Within r2SCAN on r2SCAN+rVV10 geometries, an unsupported (100) nanosheet comprising 6 cationic layers of m-ZrO2 (P21/c) (adsorbate-free (2 × 1) surface unit cell) (remark: not checked against measurements) is found to have a surface energy (mean of both faces) of 1.73 J/m2, an energy relative to the bulk monoclinic (P21/c) phase of 498.7 meV per cation and a magnitude of the difference between its faces' vacuum levels of 0.00 eV.
A C atom (in C8H21N2Si; bonded to N and 3 C; C-N 1.48 Å, C-C 1.52 to 1.53 Å) of reacted SiH2(NHtBu)2 (split into C8H21N2Si (on Co and Si) and H (on Co and Si)) on bare CoSi2(111), ending in a Si-Co-Si trilayer (coverage 0.91 per nm²) was studied in r2SCAN ΔSCF on r2SCAN+rVV10 geometries (remark: not checked against measurements; other products may be lower), where its initial-state part of the C 1s shift (relative to C bonded to N and 3 C in gaseous SiH2(NHtBu)2, after adding the adsorbate-free surface's work function) equals 1.41 eV.
the gas-phase reaction ZrMe(OMe)3 → Zr(OMe)3 + Me was studied in PBE0-D3(BJ) (remark: not checked against measurements), where its bond dissociation enthalpy at 298 K equals 289.9 kJ/mol and its reaction entropy at 298 K and 1 bar equals 165 J/(mol K).
Interstitial Ni in monoclinic HfO2 [P21/c] (charge +3, spin 1/2, about C1 symmetry, nucleus: Ni with 4 O at 1.83 Å and 2 Hf at 2.56 to 2.61 Å, part of the defect and with the most spin) was studied in DD-PBE0 on HSE06 geometries (remark: transition-metal guests' couplings missed their lab check; much of the isotropic part may be the PAW potential's error; the orbital term is left out, and may be large), where its isotropic ⁶¹Ni hyperfine coupling a equals -117 MHz.
the breakup of adsorbed BOC(CF3)(CHC(CF3)(O)) into surface-bound hfac and one B adatom on the rhodium (211) surface (hfac: hexafluoroacetylacetonate) was studied in harmonic transition-state theory on optB88-vdW//rev-vdW-DF2 (remark: the same calculation in rev-vdW-DF2 missed its lab check on barriers; the barrier may be too low, as DFT didn't follow the whole path), where its log10 of the forward rate constant in s⁻¹ (200 °C) equals -1.7, its log10 of the forward rate constant in s⁻¹ (300 °C) equals 1.0, its log10 of the forward rate constant in s⁻¹ (400 °C) equals 2.9 and its log10 of the backward rate constant in s⁻¹ (300 °C, per site at unit coverages) equals 6.1.
wurtzite AlN with 16.7% La on the cation sublattice ((0001) film, in-plane biaxial strain -3%, a single quasi-random Al40La8N48 configuration) was studied in PBEsol (remark: the same calculation in r2SCAN+rVV10 missed its lab check), where its optical permittivity perpendicular to c equals 5.66 and its optical permittivity along c equals 5.88.
perovskite-type SrTiO3 in which yttrium replaces 1 of the strontium atoms and aluminum replaces 1 of the titanium atoms in 8 formula units (SQS, no configurational averaging, zero stress, space group: P1) was studied in r2SCAN+rVV10 (remark: not checked against measurements), where its share of O in the valence band edge equals 0.97, its share of Ti in the conduction band edge equals 0.93 and its share of O in the conduction band edge equals 0.05.
the SbF3 + O⁻ channel of DEA to gaseous SbOF3 was studied in ωB97M-V//ωB97X-D3(BJ) (remark: not checked against measurements; unsure, as CCSD(T) disagrees), where its thermochemical threshold energy at 0 K equals 0.30 eV.